DFT results

With PBEsol, we obtain for NiPt (R-3m, no. 166) (remark: doubtful: it includes the strain energy of another functional's geometry) an energy relative to the P2 phase of 11.32 meV/atom.
Calculations on SbFeO2F2 (C2/c, no. 15) with WC yield a maximum local spin moment of 3.881 μB.